DFT results

pristine Co(0001), C atom (bonded to H and 2 C, and to 2 Co of the surface) of intact adsorbed acetylacetone (enol), adsorbate coverage of 1.19 per nm²
functional: PBEsol ΔSCF on r2SCAN+rVV10 geometries
remark: its lab check passed, but had no case like this
core-level C 1s binding energy (from the Fermi level, calibrated to one measured line): 284.62 eV

bare C54-TiSi2(001), C atom (bonded to 2 C and O, and to Si of the surface) of intact adsorbed acetylacetone (enol), coverage 0.64 per nm²
functional: PBEsol ΔSCF on r2SCAN+rVV10 geometries
remark: its lab check passed, but had no case like this; the thin slab distorts; the surface is metastable, as it has a lower form
core-level C 1s binding energy (from the Fermi level, calibrated to one measured line): 286.17 eV

(101) face of alpha-cristobalite SiO2 carrying 4.9 hydroxyls per square nanometre as single silanols, C atom (bonded to 3 H and O; one of 4 alike) of intact adsorbed Sn(OMe)4, adsorbate coverage of 0.61 per nm²
functional: PBEsol ΔSCF on r2SCAN+rVV10 geometries
remark: its lab check passed, but had no case like this
core-level C 1s binding energy (from the vacuum level of the adsorbate-free surface, calibrated to one measured line): 291.47 eV

Mo(110), with half a layer of O in threefold hollows (2×1), C atom (bonded to 2 H, C and S) of intact adsorbed HexSH, coverage 0.89 per nm²
functional: RPBE ΔSCF on r2SCAN+rVV10 geometries
remark: its lab check passed, but had no case like this; at best metastable, as a reacted form is lower
core-level C 1s binding energy (from the Fermi level, calibrated to one measured line): 285.14 eV